Formula	Space group	Method	Result
C12H11NO7	P-1	r2SCAN+rVV10	effective mass of holes at 3° to the b-axis 2.7 m_e; effective hole mass along a direction tilted 14° from the normal to the b–c plane 15 m_e
monoclinic dibarium ferrite (Ba2Fe2O5)	C2/c	r2SCAN+U	effective hole mass along a direction tilted 11° from the normal to the b–c plane 2.6 m_e; mh* (11° from c) 10 m_e; b-axis hole mass mh,b 26 m_e
rhombohedral Ba3ZnO4	R-3c	r2SCAN meta-GGA	m* of holes parallel to the (001) plane 1.4 m_e; hole mass parallel to the c-axis 3.0 m_e
CuMoF6	P-1	r2SCAN+U	hole effective mass at 20° from the normal to the ac plane 4.5 m_e; effective mass of holes in a direction inclined at 10° to [111] 8.9 m_e; effective mass of holes in a direction inclined at 10° to [10−1] 11 m_e